First-principles data

Crystal; Symmetry; System; Functional; Result
NiAs-type PtSn; P6₃/mmc; uniaxial [0001] strain of -1%; PBEsol; "density of states within about 0.2 eV of the Fermi level 0.363 states/eV per atom; mean Fermi velocity 10.11 10⁵ m/s; energy relative to the unstrained cell 1.784 meV/atom; uniaxial stress, positive in tension -2.735 GPa"
GdPdPb; P63/mmc; -; PBE+U; magnetic moment 2.40 μB per atom
HfPtSi₂; Pmn2₁; -; r2SCAN; density of states within about 0.2 eV of the Fermi level 0.280 states/eV per atom
NbSSe; -; sheet; PBE; "mean distance to the nearest neighbour 2.526 Å; height between the outermost atoms 3.232 Å; lattice constant a 3.413 Å; mean distance from the Nb site to its 6 nearest neighbours 2.550 Å"